tetragonal Li₂MgF₄ (P4₁22); HSE06; computed band gap: 10.2 eV